DFT results

Task: estimate the transition-state theory on optB88-vdW//r²SCAN+rVV10 result for the reaction [C5H7O2]* + Ru(dmpd)2 → dmpd* + [C5H7O2]Ru(dmpd) (Ru(dmpd)2 = bis(2,4-dimethylpentadienyl)ruthenium) at a full inhibitor layer of acetylacetone (enol) (bound by Hacac + NH2* → C5H7O2* + NH3; 3.4 per nm²) on amorphous Si3N4 with 4.3 NH2 and 4.3 NH per nm² (1.16 nm² cell, gas at 10 Pa) (remark: not checked against measurements; from a constrained structure, not a true saddle; its edge-sharing tetrahedra may be unusually reactive; one patch of a glass that a learned potential made; the slab has a lower form; with estimated vibrations).
Answer: k_B T² d ln k/dT for the reaction from the adsorbed state at 250 °C 7.75 eV, log10 of the rate constant from the adsorbed state in s⁻¹ at 250 °C -61.7 and log10 of the reactive uptake coefficient at 250 °C -73.0

Q: What does B2GP-PLYP-D3(BJ)//ωB97X-D3(BJ) give for the gas-phase electron-impact dissociative ionization CrO2Cl2 + e⁻ → O⁺ + CrOCl2 + 2e⁻ (remark: not checked against measurements; the double hybrid and the other functionals disagree; spin-contaminated)?
A: The thermodynamic threshold (T = 0 K) is 19.63 eV.

Task: estimate the DFT (r2SCAN) result for a Zn atom (neighbours O at 1.97, 1.99, 2.02 and 2.09 Å; nearest metal Ga at 2.92 Å; 3.9 Å from the defect) at an O vacancy (charge +1; the missing O was bonded to 1 In, 1 Ga and 1 Zn; nearest metals Ga at 1.6 Å, Zn at 2.4 Å, In at 3.3 Å, Zn at 3.3 Å and Zn at 3.4 Å) in reduced-density amorphous InGaZnO4 (ρ = 5.24 g cm⁻³) (remark: a learned potential made the glass; this form is never the stable one in HSE06).
Answer: site-projected s spin magnetisation (PAW sphere) 0.004 electrons, p-electron spin moment of the atom within its PAW sphere 0.000 electrons and d component of the site-projected spin magnetisation (PAW sphere) 0.003 electrons

Q: What does PBEsol + Boltzmann transport with a constant relaxation time give for Pt5InAs (P4/mmm) (r2SCAN structure) (remark: the same calculation in r2SCAN missed its lab check on Hall coefficients for a constant mean free path; a component's sign depends on the scattering that is assumed)?
A: The low-field ordinary Hall constant at 295 K for a field applied along the a direction (positive if hole-like) is 13.1 ×10⁻¹⁰ m³/C, the ordinary part of the weak-field Hall coefficient at 295 K for H//c (R_H < 0 if electron-like) is 4.20 ×10⁻¹⁰ m³/C and the ordinary Hall effect (OHE) coefficient averaged over orientations at 295 K (weak field, negative for electrons) is 10.2 ×10⁻¹⁰ m³/C.

Q: What does PBEsol ΔSCF on r²SCAN+rVV10 geometries give for a C atom (in CH3O; bonded to 3 H and O) of reacted MeOH (split into CH3O (on Hf) and H (on O)) on bare (001) surface of monoclinic HfO2 (coverage 0.95 per nm²) (remark: not checked against measurements; the surface is metastable, as it has a lower form; other products may be lower)?
A: The C 1s core-level shift (CLS) with respect to carbon bonded to 3 H and one O in the free methanol molecule is -0.76 eV.

Q: What does scalar-relativistic ωB97M-V give for an isolated pair of neutral Br and Pt atoms (lowest electronic state found, classical scattering by the repulsive part of the potential, by centre-of-mass energy) (remark: not checked against measurements)?
A: The diffusion cross-section Q⁽¹⁾ at E = 100 eV is 4.85 Å², the diffusion cross-section Q⁽¹⁾ at E = 300 eV is 3.22 Å², the diffusion cross-section Q⁽¹⁾ at E = 1000 eV is 1.84 Å² and the diffusion cross-section Q⁽¹⁾ at E = 3000 eV is 1.02 Å².

Q: What does r²SCAN+rVV10 give for Gd–Ge co-doped polar o-phase Hf0.5Zr0.5O2 (Pca2_1) with Gd on 6.25% and Ge on 3.12% of cation sites, compensated by vacancies on 1.56% of O sites (stress-free, one quasi-random Zr15Hf14Gd2GeO63 cell, uniform polarization reversal with oxygen crossing the cation planes, through Pbcm) (remark: 4f levels left out)?
A: The volume per cation site (TS) is 33.11 Å3 and the calculated E_g (at the transition state) is 3.91 eV.

Q: What does DD-PBE0 on HSE06 geometries give for the fluorine-arsenic pair (F_O–As_Si) in low quartz (silicon(IV) oxide) (charge +1, spin 1/2, about C1 symmetry, nucleus: Si with 4 O at 1.59 to 1.67 Å, 3.02 Å from the atom with the most spin) (remark: this charge is never the stable one)?
A: The integrated spin magnetization in the atom's Voronoi volume is 0.000 electrons.